Computed values

Calculations on a 2D slab of AsNbSe$_5$ in P2$_1$/m (1L nanosheet) with HSE06+D3(BJ) (remark: doubtful: it includes the strain energy of another functional's geometry) yield a formation enthalpy of -0.3 eV per atom.
Calculations on strontium substituting for lanthanum (SrLa) in BaLa$_2$S$_5$Zn in I4/mcm (site fraction 1/8) with r2SCAN yield a unit-cell parameter a of 8.010 Å, a unit-cell parameter c of 13.69 Å, a mean dopant–neighbour distance over the 8 closest atoms of 3.076 Å and a relative variation of the volume per atom of 0.166 %.
Calculations on strontium substituting for lanthanum (SrLa) (site 2 of 2) in La$_2$O$_6$ScY in R3 (site fraction 1/6) with optPBE-vdW yield a total spin magnetic moment of the cell of 0.935 Bohr magnetons and a largest on-site spin moment of 0.137 Bohr magnetons.
With N12, we obtain for SSe$_2$Sn$_2$Te in Imm2 (remark: doubtful: it includes the strain energy of another functional's geometry) a formation enthalpy of -0.3 eV per atom.